DFT results

GaRu$_{2}$Sc$_{2}$Hf [I4/mmm, No. 139] was studied in PET-OMAD-S (machine-learned potential), where its formation energy equals -0.65 eV atom⁻¹. Within BLYP, the (110) facet of Y$_{4}$LaAs$_{5}$ [C2/m, No. 12] (7.8 Å film) is found to have an electron affinity (EA) of 2.89 eV. Bi$_{4}$Hf$_{5}$ [I4/m, No. 87] was studied in PBEsol, where its average volume per atom equals 25.1 Å3/atom. Within GAM, KCs$_{4}$H$_{5}$ [R$\bar{3}$m, No. 166] (remark: doubtful) is found to have a direction-averaged hole mass m$_{h}$ (harmonic mean) of 0.789 m₀. Within PBEsol, the (100) surface of CaZn2Si2 [I4/mmm] (4.2 Å film) (remark: doubtful) is found to have a mean density of states in a window of roughly ±0.2 eV centred on E$_{F}$ of 0.452 states/eV per atom. Within HSE06, a two-dimensional (2D) nanosheet of MoWSeTe$_{3}$ (remark: doubtful) is found to have an ionization energy of 5.41 eV. Within optB88-vdW, aluminum antimonate (AlSbO$_{4}$) [C2/m, No. 12] is found to have a formation energy of -2.03 eV atom⁻¹. Within r2SCAN+SOC, a neutral Y vacancy in YNi5B2 [Immm] (32-atom cell) is found to have a mean density of states in a window of roughly ±0.4 eV centred on E$_{F}$ of 0.505 states/eV per atom. A substitutional Pd impurity at the Ni site (Pd$_{\mathrm{Ni}}$) in Ni$_{2}$Pt$_{9}$Co [P4/mmm, No. 123] (1 in 8) was studied in r2SCAN, where its energy of substitution equals 0.12 eV. Within PBEsol, Ca6Pd5Ag [Cmmm] (remark: without LO-TO splitting) is found to have an ω$_{max}$(Γ) of 244 cm-1. Within HSE06, Zr$_{2}$Hf$_{8}$C$_{7}$N [Pm, No. 6] (middle pair) is found to have a mean density of states in a window of roughly ±0.4 eV centred on E$_{F}$ of 0.247 states/eV per atom. Within MS1, the (010) surface of Rb2PdO2 [Cmc21] (22.3 Å film) is found to have a calculated VBM–CBM gap of 0.34 eV. A neutral Te-on-Ge antisite (site 1 of 3) in SnGeTe2 [C2] (36-atom cell, from the pure elements) was studied in HSE06 (remark: doubtful: it includes the strain energy of another functional's geometry), where its formation enthalpy equals 1.24 eV. The (010) facet of TmSeO$_{3}$Cl [Pnma, No. 62] (6.9 Å film) was studied in HSE06, where its electron affinity (EA) equals 3.68 eV. CuPtBiS3 [P212121] was studied in PET-OMat-S (machine-learned potential), where its formation energy equals -0.38 eV atom⁻¹. Neutral antisite As on the Al sublattice (As$_{\mathrm{Al}}$) (next to 6 As) in Al$_{2}$PAs [R$\bar{3}$m, No. 166] (32-atom cell) was studied in r2SCAN, where its average outward displacement of the defect's nearest neighbors equals 0.041 Å and its maximum host-atom displacement equals 0.094 Å. Mg substituting for Sr in cubic perovskite SrFeO3 [Pm-3m] (1 in 7) was studied in r2SCAN, where its mean density of states in a window of roughly ±0.4 eV centred on E$_{F}$ equals 0.167 states/eV per atom, its spin polarisation of the electronic states near the Fermi level equals 11.47 %, its cell spin magnetic moment equals 27.47 Bohr magnetons and its largest local spin magnetic moment μ$_{spin}$ equals 3.321 Bohr magnetons. InPd$_{5}$Ge [P4/mmm, No. 123] was studied in r2SCAN, where its mean density of states in a window of roughly ±0.4 eV centred on E$_{F}$ equals 0.353 states/eV per atom. Within vdW-DF-cx, a substitutional Cu impurity at the Co site (Cu$_{\mathrm{Co}}$) in Al$_{5}$NiCo$_{2}$ [R$\bar{3}$m, No. 166] (25% Cu) is found to have a mean density of states in a window of roughly ±0.4 eV centred on E$_{F}$ of 0.775 states/eV per atom, a spin polarisation of the electronic states near the Fermi level of -43.46 %, a cell spin magnetic moment of 4.848 Bohr magnetons and a largest local spin magnetic moment μ$_{spin}$ of 1.295 Bohr magnetons. A substitutional Rh impurity at the Pt site (Rh$_{\mathrm{Pt}}$) in PtSr$_{2}$H$_{4}$ [I4/mmm, No. 139] (1 in 5) was studied in HSE06, where its calculated electronic gap between occupied and empty levels equals 0.742 eV, its cell spin magnetic moment equals 0.999 Bohr magnetons and its largest local spin magnetic moment μ$_{spin}$ equals 0.934 Bohr magnetons. InAl4PSb4 [I-4] was studied in r2SCAN, where its electron effective mass m* equals 0.31 m₀. A neutral He interstitial in Ba2LuSbO6 [Fm-3m] (40-atom cell, from the pure elements) was studied in MACE-MPA-0 (machine-learned potential), where its formation enthalpy equals 0.65 eV. Within HSE06, a (100) surface slab of Zn$_{4}$Pt$_{2}$Ba (about 8 Å thick (on the ordered crystal's own axes), with Cd for the outermost Zn) is found to have a mean density of states in a window of roughly ±0.2 eV centred on E$_{F}$ of 0.302 states/eV per atom. The (111) facet of CrSc$_{2}$H$_{6}$ [Fm$\bar{3}$m, No. 225] (11.2 Å film) was studied in HSE06, where its slab thickness between the outermost nuclei equals 9.487 Å and its shortest nearest-neighbor distance equals 1.681 Å. Neutral antisite Al on the Mg sublattice (Al$_{\mathrm{Mg}}$) in Al$_{2}$MgSe$_{4}$ [I$\bar{4}$, No. 82] (56-atom cell, from the pure elements) was studied in LDA (remark: doubtful: it includes the strain energy of another functional's geometry), where its formation enthalpy equals 2.30 eV. A substitutional Nb impurity at the Ti site (Nb$_{\mathrm{Ti}}$) in V$_{2}$Ti [Fd$\bar{3}$m, No. 227] (1 in 8) was studied in PBEsol, where its energy of substitution equals -0.50 eV. The (100) facet of Nb$_{4}$HfN$_{5}$ [I4/m, No. 87] (7.0 Å film) was studied in r2SCAN+SOC, where its workfunction equals 3.11 eV. Within HISS, the (100) facet of strontium peroxide (SrO$_{2}$) [Immm, No. 71] (6.3 Å film) is found to have a calculated direct gap E$_{g}$,dir of 3.791 eV. Within r2SCAN, the (0001) facet of InAg$_{3}$ [P6$_{3}$/mmc, No. 194] (9.5 Å film) is found to have a mean density of states in a window of roughly ±0.2 eV centred on E$_{F}$ of 0.343 states/eV per atom. Within PBEsol, the (110) facet of Cu$_{3}$Ni [P4/mmm, No. 123] (7.1 Å film) is found to have a workfunction of 4.81 eV. NbW2Mo2S10 [Cm] was studied in r2SCAN+D3(BJ), where its calculated VBM–CBM gap equals 0.00 eV. Within rev-vdW-DF2, a substitutional Ge impurity at the Se site (Ge$_{\mathrm{Se}}$) in cinnabar-type mercury selenide (1 in 12) is found to have an energy of substitution of 1.47 eV.